{"compound": "PtNi3Si4", "space_group": "P21/m, #11", "system": "calculated at 600 K", "method": "r²SCAN", "cubic anharmonic force as a percentage of the harmonic force at classical thermal displacements": 26, "4ph percentage of the scattering rate of heat-carrying modes": 6, "tunnelling contribution as a percentage of thermal conductivity": 9}
{"compound": "AlAg2Sc", "space_group": "Fm-3m, #225", "method": "r²SCAN", "TCR at 300 K [% per K]": 0.36, "volume resistivity at 77 K [uOhm cm]": 3.2, "ρ_wire (8 nm, 300 K, best of three axes) [uOhm cm]": 29, "electronic mean free path λ at T = 300 K weighted by contribution to the current [nm]": 8.8, "Drude relaxation time at 300 K [fs]": 12, "electronic heat conductivity λe at 300 K by the Wiedemann–Franz–Lorenz law [W/m-K]": 42}
{"compound": "LaMg2VN4", "space_group": "Pmn21", "method": "r²SCAN", "mean on-site interatomic force constant (IFC) for La [N/m]": 183, "mean on-site interatomic force constant (IFC) for Mg [N/m]": 157, "mean on-site interatomic force constant (IFC) for V [N/m]": 585, "mean on-site interatomic force constant (IFC) for N [N/m]": 231}
{"compound": "TaCl4F", "space_group": "I-4", "method": "r2SCAN+rVV10", "Ta-projected ⟨ωph⟩ [cm⁻¹]": 154, "Cl-projected ⟨ωph⟩ [cm⁻¹]": 189, "F-projected ⟨ωph⟩ [cm⁻¹]": 306}
{"compound": "C6H8CoO4", "space_group": "C2/c, #15", "method": "r2SCAN+rVV10 and HSE06", "highest polar longitudinal optical phonon frequency [cm⁻¹]": 3107}
{"compound": "baddeleyite TiO2", "system": "negative charge carriers (e⁻)", "method": "HSE06+SOC", "S (900 K, doping 1e+18 cm⁻³) [μV/K]": -853, "S (900 K, doping 1e+19 cm⁻³) [μV/K]": -654, "S (900 K, doping 1e+20 cm⁻³) [μV/K]": -456, "S (900 K, doping 1e+21 cm⁻³) [μV/K]": -259}
{"compound": "Zr5Te4", "space_group": "I4/m, #87", "method": "r²SCAN", "rate of change of the top mode's frequency with pressure [cm-1/GPa]": 2.7, "γi of the highest-frequency mode": 0.95, "lowest mode Grüneisen parameter γi, excluding modes below 50 cm-1": 0.5, "B0 [GPa]": 72}
{"compound": "RbVO8I2", "space_group": "P-1, #2", "system": "negative charge carriers (e⁻)", "method": "HSE06+SOC", "remark": "The electrons are so heavy that they may hop rather than move in bands, which the calculation assumes", "S (600 K, doping 1e+18 cm⁻³) [μV/K]": -759, "S (600 K, doping 1e+19 cm⁻³) [μV/K]": -561, "S (600 K, doping 1e+20 cm⁻³) [μV/K]": -362, "S (600 K, doping 1e+21 cm⁻³) [μV/K]": -162}
{"compound": "MgBa2P2", "space_group": "Cmc21, #36", "system": "negative charge carriers (e⁻)", "method": "HSE06+SOC", "S (600 K, doping 1e+18 cm⁻³) [μV/K]": -506, "S (600 K, doping 1e+19 cm⁻³) [μV/K]": -311, "S (600 K, doping 1e+20 cm⁻³) [μV/K]": -138, "S (600 K, doping 1e+21 cm⁻³) [μV/K]": -67}
{"compound": "CsAs4F13", "space_group": "I-4, #82", "system": "negative charge carriers (e⁻)", "method": "r2SCAN+SOC", "S (900 K, doping 1e+18 cm⁻³) [μV/K]": -731, "S (900 K, doping 1e+19 cm⁻³) [μV/K]": -533, "S (900 K, doping 1e+20 cm⁻³) [μV/K]": -334, "S (900 K, doping 1e+21 cm⁻³) [μV/K]": -130}
{"compound": "VCrMnO4", "space_group": "Imma, #74", "method": "r2SCAN+U", "net magnetic moment μ [μB per atom]": 0.14}
{"compound": "Zr4Sr4O11", "space_group": "P1, #1", "method": "r²SCAN", "remark": "signs depend on the cell's orientation", "piezo constant e11 [C/m2]": 0.21, "piezo constant e12 [C/m2]": 0.29, "piezo constant e13 [C/m2]": -0.02, "piezo constant e14 [C/m2]": 0.01, "piezo constant e15 [C/m2]": -0.29, "piezo constant e16 [C/m2]": 0.32}
{"compound": "BiMgSrF", "space_group": "P4/nmm, #129", "system": "calculated at 300 K", "method": "r2SCAN+rVV10", "cubic anharmonic force as a percentage of the harmonic force at classical thermal displacements": 21, "4ph percentage of the scattering rate of heat-carrying modes": 9, "tunnelling contribution as a percentage of thermal conductivity": 4}
{"compound": "SrCaB5O9Cl·H2O", "space_group": "P1", "system": "electrons", "method": "HSE06+SOC", "maximum PF/τ at 300 K [×10¹⁰ W/(m K² s)]": 3.0, "maximum PF/τ at 600 K [×10¹⁰ W/(m K² s)]": 8.4, "maximum PF/τ at 900 K [×10¹⁰ W/(m K² s)]": 15}
{"compound": "Ca3PCl3", "space_group": "Pm-3m, #221", "method": "r2SCAN+rVV10", "Ca–Cl nearest-neighbor distance [Å]": 2.83, "Ca–P nearest-neighbor distance [Å]": 2.83}
{"compound": "Ba5BiSbO2", "space_group": "P4/mmm", "method": "r2SCAN+SOC", "remark": "The undoped crystal's own electrons and holes change the coefficient by 10 μV/K or more up to 10¹⁸ per cm³ at 600 K and up to 10¹⁹ at 900 K, and the second set's often at heavier doping and lower temperature too. Those values, of which some even have their sign reversed, hang on the gap, and on giving electrons and holes the same relaxation time. r2SCAN usually makes a gap too narrow. HSE06 gives these bands a gap of 0.52 eV", "Seebeck coefficient at zero doping and T = 300 K [μV/K]": -31, "Seebeck coefficient at zero doping and T = 600 K [μV/K]": -27, "Seebeck coefficient at zero doping and T = 900 K [μV/K]": -45}